Calculated properties

When an O vacancy–H complex near the amorphous Al2O3/bixbyite In2O3(001) interface (7.3 Å away from interface 1, within the bixbyite In2O3) is calculated with TASK (remark: one site in one model; shallow levels aren't counted; the passivant doesn't stay bonded at the defect; its depth differs with its charge), the charge state of lowest formation energy with EF at the VBM of In2O3 in the bixbyite structure is 3 e and the q_stable (EF = E_CBM of bixbyite In2O3) is 1 e.